{"compound": "CH₂CCH* + O* → CHCCH* + OH* step on the (100) surface of Ir", "method": "optB88-vdW//rev-vdW-DF2", "remark": "the same calculation in rev-vdW-DF2 missed its lab check", "E_TS − E_IS, with the reactants adsorbed separately as the initial state [eV]": 1.01}
{"compound": "diamond cubic Si", "space_group": "Fd3̄m", "system": "Crᵢ–Zn_{Si} center, charge +1, spin 3/2, about C3v symmetry, nucleus: Zn with 4 Si at 2.28 to 2.55 Å and 1 Cr at 2.45 Å, part of the defect, 2.45 Å from the atom with the most spin", "method": "HSE06", "remark": "may be spin-contaminated; rough, as it's sensitive to the k-mesh; the isotropic part lacks core polarization", "zinc-67 hyperfine interaction along the principal axis of weakest coupling [MHz]": -1.43, "zinc-67 hyperfine interaction along the principal axis of intermediate coupling strength [MHz]": -1.43, "zinc-67 hyperfine interaction along the principal axis of strongest coupling [MHz]": 5.43}
{"compound": "InGaZnO₄ (space group R3m) with 4% Ge substitution on the Zn sublattice (4.9×10²⁰ cm⁻³)", "system": "gallium and zinc occupying different crystal layers, neutral dopant superlattice, r2SCAN cell parameters of the undoped host, SOC excluded", "method": "TASK on r²SCAN geometries", "remark": "the same calculation in HSE06 missed its lab check", "free-carrier optical mass for light polarised along c (rigid-band host, equal electron concentration) [m_0]": 0.444, "in-plane (⊥ c) electron optical mass for the rigid-band host at equal carrier concentration [m_0]": 0.415}
{"compound": "HfO₂", "space_group": "Pca2₁", "system": "Sc_{Hf}, charge 0, spin 1/2, about C1 symmetry, nucleus: Sc with 7 O at 2.11 to 2.31 Å, part of the defect, 2.16 Å from the atom with the most spin", "method": "DD-PBE0 on HSE06 geometries", "remark": "transition-metal guests' couplings missed their lab check; a lower, rearranged state exists; the electron may be partly the host's own", "isotropic ⁴⁵Sc hyperfine coupling constant A_iso [MHz]": -13.9, "⁴⁵Sc dipolar hyperfine coupling constant T (A_∥ = a_iso + 2T) [MHz]": -0.32}